free-standing monolayer 1H-MoS$_2$ with one Nb_Mo substitutional defect and one adsorbed Zn atom, at the transition state for passing through
functional: r2SCAN+rVV10
shortest Zn-Nb distance: 3.02 Å
deformation energy, E$_{def}$, of the 2D sheet: 6.26 eV